Calculations on an Al(111) substrate with a pseudomorphic Pd coating (3 ML coverage) with r2SCAN+rVV10 yield a work function of 5.24 eV, a shortest distance from the first layer to substrate Al of 2.51 Å, a magnitude of the top layer's Hirshfeld spin moment per atom of 0.37 μB and a top layer's d-band centre relative to the Fermi level of -1.72 eV.

With RPBE on rescaled r2SCAN geometries, we obtain for a free-standing (100) slab, 0.18 nm thick, of Cu (Fm-3m, No. 225) (1-atom-thick layer) (remark: this method missed its lab check on elements' work functions) a work function of 4.77 eV.

Calculations on a free-standing (001) slab, 1.07 nm thick, of TiAl3 (I4/mmm, No. 139) (D022 structure, 5 atomic layers, both faces Al-terminated) with RPBE on rescaled r2SCAN geometries (remark: this method missed its lab check on elements' work functions) yield a work function of 4.15 eV.

With RPBE//r2SCAN+rVV10, we obtain for bare Pd(110) following chlorine adsorption, 18.7 × 10¹⁴ cm⁻² Cl added (periodic surface cell, 0.86 nm² in area) (remark: a rebuilt layer, which a real surface needn't reach; its electronic state is in doubt; r2SCAN+rVV10 missed its lab check on level shifts; r2SCAN+rVV10's magnetism here may be an artefact) a work function of 5.66 eV and a change in work function from the unmodified surface of 1.11 eV.

With rev-vdW-DF2, we obtain for CH/Ru(10-11) (slab area 0.93 × 10⁻¹⁴ cm² per cell) a work function (1.1 per nm²) of 5.05 eV, a mean Bader charge per adsorbate (1.1 per nm²) of -0.60 e, a work function (4.3 per nm²) of 4.67 eV, a mean Bader charge per adsorbate (4.3 per nm²) of -0.59 e, a work function (7.6 per nm²) of 4.45 eV and a mean Bader charge per adsorbate (7.6 per nm²) of -0.53 e.

Calculations on an inhibitor layer of butanethiol (bound by BuSH → C4H9S* + ½ H2) on clean TiN(100) (surface cell area 1.78 nm², 0.6 molecules nm⁻²) with r2SCAN+rVV10 yield a work function of 3.02 eV.

Calculations on a free-standing (0001) slab, 1.75 nm thick, of MoP (P-6m2, No. 187) (ordered array of 5.5 hydrogen adatoms per nm² on the upper face of 11 atomic layers ending in molybdenum on both sides) with r²SCAN (remark: this method missed its lab check on elements' work functions) yield a work function (mean of the top and bottom faces) of 4.15 eV.

With r2SCAN+rVV10, we obtain for pseudomorphic Mo on W(100) (3 monolayers) (remark: the slab's magnetism may be an artefact) a work function of 3.89 eV, a shortest distance from the first layer to substrate W of 2.72 Å, a Bader charge per atom of the first layer of 0.10 e, a magnitude of the top layer's Hirshfeld spin moment per atom of 0.04 μB and a top layer's d-band centre relative to the Fermi level of 0.09 eV.

With rev-vdW-DF2, we obtain for HCOO/Ir(211) (slab area 1.09 × 10⁻¹⁴ cm² per cell) a work function (0.9 per nm²) of 5.11 eV, a mean Bader charge per adsorbate (0.9 per nm²) of -0.50 e, a work function (2.7 per nm²) of 4.45 eV, a mean Bader charge per adsorbate (2.7 per nm²) of -0.50 e, a work function (3.7 per nm²) of 4.32 eV and a mean Bader charge per adsorbate (3.7 per nm²) of -0.51 e.

With rev-vdW-DF2, we obtain for the SiH3* adlayer on HfSi(210) (Si termination, b < c < a) (slab area 1.07 × 10⁻¹⁴ cm² per cell) (remark: at best metastable in rev-vdW-DF2) a work function (7.5 per nm²) of 4.57 eV, a mean Bader charge per adsorbate (7.5 per nm²) of -0.31 e, a work function (9.4 per nm²) of 4.68 eV and a mean Bader charge per adsorbate (9.4 per nm²) of -0.27 e.

Calculations on pseudomorphic Ta on Fe(100) (1 monolayer) with r2SCAN+rVV10 yield a work function of 4.91 eV, a shortest distance from the first layer to substrate Fe of 2.62 Å, a Bader charge per atom of the first layer of 0.27 e, a magnitude of the top layer's Hirshfeld spin moment per atom of 0.12 μB and a top layer's d-band centre relative to the Fermi level of 0.66 eV.

With RPBE//r2SCAN+rVV10, we obtain for initially bare Al(110), after adsorbing 6.7 Br per nm² (0.90 nm² cell) (remark: r2SCAN+rVV10 missed its lab check on level shifts) a work function of 4.82 eV and a change in work function from the unmodified surface of 0.79 eV.

With rev-vdW-DF2, we obtain for an adlayer of atomic Br on Si-terminated NbSi2(10-12) (1.53 nm² cell) (remark: the surface itself rearranges) a work function (6.5 per nm²) of 4.99 eV, a mean Bader charge per adsorbate (6.5 per nm²) of -0.57 e, a work function (7.8 per nm²) of 5.25 eV, a mean Bader charge per adsorbate (7.8 per nm²) of -0.56 e, a work function (9.1 per nm²) of 5.24 eV and a mean Bader charge per adsorbate (9.1 per nm²) of -0.55 e.

With r2SCAN+rVV10, we obtain for an Ir(111) substrate with a pseudomorphic Au coating (2 ML coverage) a work function of 5.45 eV, a shortest distance from the first layer to substrate Ir of 2.89 Å, a Bader charge per atom of the first layer of -0.02 e, a magnitude of the top layer's Hirshfeld spin moment per atom of 0.00 μB and a top layer's d-band centre relative to the Fermi level of -3.92 eV.

Calculations on a free-standing (110) slab, 0.64 nm thick, of AlIr (Pm-3m, No. 221) (3-atomic-layer slab, ordered N adsorption on the top side at a coverage of 7.9 × 10¹⁴ atoms/cm²) with r²SCAN (remark: this method missed its lab check on elements' work functions; the adsorbed layer is unstable against desorbing as molecules) yield a work function (mean of the top and bottom faces) of 5.55 eV.

With rev-vdW-DF2, we obtain for an adlayer of atomic Cl on Rh(111) (1.01 nm² cell) a work function (6.0 per nm²) of 5.45 eV, a mean Bader charge per adsorbate (6.0 per nm²) of -0.36 e, a work function (7.0 per nm²) of 5.65 eV, a mean Bader charge per adsorbate (7.0 per nm²) of -0.36 e, a work function (7.9 per nm²) of 5.85 eV and a mean Bader charge per adsorbate (7.9 per nm²) of -0.35 e.

With r2SCAN+rVV10, we obtain for Cl-adsorbed cubic TaN(100) (θ = 2.6 Cl/nm², initially adsorbate-free surface) (periodic surface cell, 0.77 nm² in area) (remark: the starting surface has a lower form) a work function of 4.95 eV and a change in work function from the unmodified surface of 1.83 eV.

Calculations on an adlayer of CH on Mo(111) (1.2 nm² cell) with rev-vdW-DF2 (remark: the surface itself rearranges; at best metastable in rev-vdW-DF2; lies above a mixture of thinner and denser layers in rev-vdW-DF2) yield a work function (9.2 per nm²) of 3.73 eV and a mean Bader charge per adsorbate (9.2 per nm²) of -1.01 e.

With r²SCAN, we obtain for a suspended 0.95 nm diameter [100]-oriented nanowire of AlRh (Pm-3m, No. 221) (16 atoms/cell, cell formula Al8Rh8) (remark: this method missed its lab check on elements' work functions) a work function of 4.39 eV.

With r2SCAN+rVV10, we obtain for one W atom on free-standing monolayer graphene with a single-hexagon pore of six missing atoms (landing site, 66 atoms in the sheet supercell) a work function (on the atom's side) of 4.89 eV.

With rev-vdW-DF2, we obtain for OH overlayer on NiSi(111) with both Ni and Si exposed (slab area 1.16 × 10⁻¹⁴ cm² per cell) a work function (6.9 per nm²) of 4.97 eV, a mean Bader charge per adsorbate (6.9 per nm²) of -0.80 e, a work function (8.6 per nm²) of 5.24 eV, a mean Bader charge per adsorbate (8.6 per nm²) of -0.79 e, a work function (10.4 per nm²) of 5.28 eV and a mean Bader charge per adsorbate (10.4 per nm²) of -0.79 e.

Calculations on initially bare NiAl(110), after adsorbing 4.3 F per nm² (0.92 nm² cell) with rev-vdW-DF2//r2SCAN+rVV10 (remark: a rebuilt layer, which a real surface needn't reach; r2SCAN+rVV10 missed its lab check on level shifts) yield a work function of 5.66 eV and a change in work function from the unmodified surface of 0.77 eV.

With RPBE on rescaled r2SCAN geometries, we obtain for a free-standing (110) slab, 0.45 nm thick, of MoSi2 (I4/mmm, No. 139) (2 monolayers) (remark: this method missed its lab check on elements' work functions) a work function of 4.04 eV.

With r2SCAN+rVV10, we obtain for pseudomorphic Pt on Zn(0001) (3 monolayers) a work function of 5.34 eV, a shortest distance from the first layer to substrate Zn of 2.71 Å, a Bader charge per atom of the first layer of -0.19 e, a magnitude of the top layer's Hirshfeld spin moment per atom of 0.00 μB and a top layer's d-band centre relative to the Fermi level of -2.71 eV.